Simulation summary

When SbO2F (space group C2/c) is calculated with r²SCAN+rVV10, the shear elastic modulus is 73 GPa and the Young's modulus is 166 GPa. When Cs₃GdF₆ (space group Ia3̄) is calculated with r²SCAN+rVV10, the shear elastic modulus is 7 GPa and the Young's modulus is 19 GPa. When BiRuSe (space group P2₁/c) is calculated with DFT (r2SCAN), the shear elastic modulus is 74 GPa and the Young's modulus is 184 GPa. When Ac₂GaN₃ (space group Cmc2₁) is calculated with r²SCAN+rVV10, the shear elastic modulus is 47 GPa and the Young's modulus is 123 GPa. When Fe₇Co₄Ga (space group P1̄) is calculated with DFT (r2SCAN), the shear elastic modulus is 98 GPa and the Young's modulus is 249 GPa. We ran DFT (r2SCAN) on ZrIrAl (space group Pnma) and found that its shear elastic modulus is 40 GPa and its Young's modulus is 112 GPa. We ran DFT (r2SCAN) on TaRhPt (space group Pnma) and found that its shear elastic modulus is 56 GPa and its Young's modulus is 157 GPa. We ran DFT (r2SCAN) on NaLiLa4Co2O12 (space group R-3) and found that its shear elastic modulus is 42 GPa and its Young's modulus is 115 GPa. When Pd₅PtSnSi₂ (space group Pm) is calculated with DFT (r2SCAN), the shear elastic modulus is 50 GPa and the Young's modulus is 138 GPa. When Na₅TaWSe₈ (space group P4̄) is calculated with r²SCAN+rVV10, the shear elastic modulus is 7 GPa and the Young's modulus is 20 GPa. When SrHgS2 (space group Pnnm) is calculated with DFT (r2SCAN), the shear elastic modulus is 15 GPa and the Young's modulus is 39 GPa. When Ba₄Sb₆O₁₉ (space group I4₁/amd) is calculated with DFT (r2SCAN), the shear elastic modulus is 80 GPa and the Young's modulus is 199 GPa.